First-principles data

Formula  Space group  Method  Bulk modulus K [GPa]
Zr$_{3}$Ir$_{6}$Fe$_{2}$Co  C2/m, No. 12  PBEsol  245
Ta5Mo3  Cmmm  PBEsol  232
SnGeSi2O8  Immm  PET-OMat-S (machine-learned potential)  223
MgAg$_{2}$Te$_{2}$  P-3m1, No. 164  LDA  63
Li$_{5}$VO$_{5}$  C2/m, No. 12  CAM-B3LYP  118
MgZnHfO4  Cm  SevenNet-l3i5+D3(BJ) (machine-learned potential)  146
Sc$_{2}$TlO$_{4}$F  C2/m, No. 12  PBEsol  151
B$_{5}$N$_{4}$As  I-4, No. 82  PBEsol  293